When Cs2PtAuH6 in Fm-3m is calculated with PW91, the ΔE_f is -0.29 eV/atom.